Calculated properties

crystal & symmetry & case & method & remark & result & lab value \\
\hline
Y2O3 & - & (100) film, about 11 Å thick, with Se for the outermost O & HSE06@PBE & - & theoretical smallest direct gap 2.378 eV & - \\
TaNb5CN2 & Cm & - & PET-OMat-S (machine-learned potential) & - & shear modulus (Hill average) 99.57 GPa; Young's modulus (Hill average) 262.2 GPa; highest zone-centre vibration of the computed cell 642.9 cm⁻¹; energy of mixing from Ta6CN2 and Nb6CN2 in the P-31m structure -0.540 meV/atom; Poisson's ratio (Hill average) 0.317; longitudinal speed of sound in a polycrystal 6.389 km/s & - \\
dizirconium silicide (Zr₂Si) & I4/mcm, #140 & (101)-oriented surface, t_film = 6.2 Å & LDA & doubtful: it includes the strain energy of another functional's geometry & surface energy 2.3 J/m² & - \\
NbMoB₄ (niobium molybdenum boride) & P6/mmm, #191 & - & SevenNet-l3i5 (machine-learned potential) & - & shear modulus (Hill average) 89.93 GPa; Young's modulus (Hill average) 244.7 GPa; elastic constant C11 454.6 GPa; elastic constant C12 239.5 GPa; elastic constant C13 209.8 GPa; elastic constant C33 409.8 GPa & - \\
La2LuScO6 & R3 & - & r2SCAN & - & hole mass (harmonic mean over directions) 1.162 m_e & - \\
Ti₃NbN₄ (titanium niobium nitride) & R-3m, #166 & - & PET-OMat-S (machine-learned potential) & - & volume 10 Å³ per atom & - \\
ZrTi₃O₈ (zirconium titanium oxide) & C222, #21 & neutral oxygen vacancy defect (Vac_O) (site 1 of 3), supercell size: 36 atoms & PBEsol & - & mean outward shift of the defect site's first shell of neighbours 0.045 Å; largest shift of a host atom 0.173 Å & - \\
K2OsBr6 & Fm-3m & Cl substituting for Br, 1 in 24 & r2SCAN & - & mean distance from the doped site to its nearest neighbour 2.318 Å; change in volume per atom 0.137 % & - \\
HfO2 & P42/nmc & - & PBEsol & - & lattice constant a 3.567 Å; lattice constant c 5.166 Å & - \\
ZrTi₂N₃ (zirconium titanium nitride) & P-3m1, #164 & (10-10)-oriented surface, t_film = 10.7 Å & rev-vdW-DF2 & doubtful: it includes the strain energy of another functional's geometry & surface energy 2.9 J/m² & - \\
tellurium (Te) & P3₁21, #152 & (0001)-oriented surface, t_film = 6.0 Å & r²SCAN+D3(BJ) & - & electron affinity 5.5 eV & Te (P3121): electron affinity = 4.6 eV \\
TaWN₂ (tantalum tungsten nitride) & Imm2, #44 & - & PBE & - & density of states within about 0.4 eV of the Fermi level 0.374 states/eV per atom & - \\